crystal; space group; method; result
SrSb2F10; Cc; r²SCAN+rVV10; "mean Bader atomic volume of strontium 16.9 Å3; mean Bader atomic volume of antimony 13.2 Å3; mean Bader atomic volume of fluorine 14.6 Å3"
Cs4VS4; P42/nmc; r²SCAN+rVV10; "spin splitting between the valence band edges 1.56 eV; energy of the other spin channel's band edge above the conduction band minimum 0.75 eV"
Ba2 Cu1 F14 Mg1 Mn2; P-1; HSE06; "max. abs. magnetic moment per Mn atom (within atomic spheres) 3.26 μB; max. abs. magnetic moment per Cu atom (within atomic spheres) 0.82 μB"
Co1 Cu2 Sc4 Zn1; R-3m; r2SCAN; "absolute value of eQV_zz/h at the copper nucleus 2.70 MHz; highest Cu NQR frequency 1.35 MHz; zinc electric field gradient (Vzz) -0.40 ×10²¹ V/m²; Zn quadrupolar asymmetry parameter ηQ 0.00; absolute value of eQV_zz/h at the zinc nucleus 1.19 MHz; highest Zn NQR frequency 0.358 MHz"
Na2MgI2Br2; Cmmm; r²SCAN+rVV10; energy separation between the two highest valence bands 0.00 eV
Fr2 I6 Na1 Yb1; Fm-3m; r²SCAN+rVV10; ΔHf -1.58 eV/atom
η-Ti3NiAl2O; -; r2SCAN; ΔHf -1.25 eV/atom
O4 Ru1 Ta1; I41md; r2SCAN; "real part of the dielectric function at 633 nm 8.2; Im(ε) at 633 nm 0.55"
Ca2 O6 Ti1 V1; P21/m; r²SCAN+U shifted to the HSE06 gap; "refractive index in the long-wavelength limit 2.28; high-frequency dielectric constant 5.20; refractive index n (λ = 589 nm) 2.43; optical birefringence (λ → ∞) 0.056; birefringence at 589 nm 0.099; direct optical absorption onset E_onset at 1 μm⁻¹ 2.37 eV"
Np1 Os1 Si1; Pnma; r2SCAN; "number of electrons in occupied 6d states per Np atom 2.8; band center ε_6d − EF of occupied Np states -2.98 eV; number of electrons in occupied 5f states per Np atom 4.0; band center ε_5f − EF of occupied Np states -1.07 eV; number of electrons in occupied 5d states per Os atom 7.0; band center ε_5d − EF of occupied Os states -2.82 eV"
La1 Pd1 Sn3; Pmn21; r2SCAN; "400–700 nm absorption cross section per volume of a sphere in water in the small-particle limit 13 μm²/μm³; 700–1350 nm absorption cross section per volume of a sphere in water in the small-particle limit 3.4 μm²/μm³"
Cl1 Na1 O2 Te1; P21/m; r²SCAN shifted to the HSE06 gap; "direct optical absorption onset E_onset at 1 μm⁻¹ 4.67 eV; calculated absorption onset energy minus bandgap 0.37 eV; direct optical absorption onset E_onset at 10 μm⁻¹ 4.76 eV; absorption coefficient at 589 nm from direct transitions 0.00 per μm; limiting efficiency of a 0.5-micrometre-thick solar cell based on the direct absorption spectrum 0.0 %"
In4 Pd5 Ti1; P4/mmm; r2SCAN; "number of electrons in occupied 5p states per In atom 2.1; band center ε_5p − EF of occupied In states -3.78 eV"
C7H14Cl2N6OS2; P-1; r²SCAN+rVV10; "mean Bader atomic volume of carbon 8.3 Å3; mean Bader atomic volume of hydrogen 3.9 Å3; mean Bader atomic volume of oxygen 15.7 Å3; mean Bader atomic volume of nitrogen 15.3 Å3; mean Bader atomic volume of sulfur 24.3 Å3; mean Bader atomic volume of chlorine 32.7 Å3"
Al3 Ba1 Mg6; P21/c; r2SCAN; "barium electric field gradient (Vzz) 1.84 ×10²¹ V/m²; Ba quadrupolar asymmetry parameter ηQ 0.24; absolute value of eQV_zz/h at the barium nucleus 10.5 MHz; highest Ba NQR frequency 5.30 MHz"
Mg8 Pd1 Rh2; C2/m; r2SCAN; "rhodium electric field gradient (Vzz) -0.80 ×10²¹ V/m²; Rh quadrupolar asymmetry parameter ηQ 0.78; palladium electric field gradient (Vzz) 1.81 ×10²¹ V/m²; Pd quadrupolar asymmetry parameter ηQ 0.88; absolute value of eQV_zz/h at the palladium nucleus 28.8 MHz; highest Pd NQR frequency 7.77 MHz"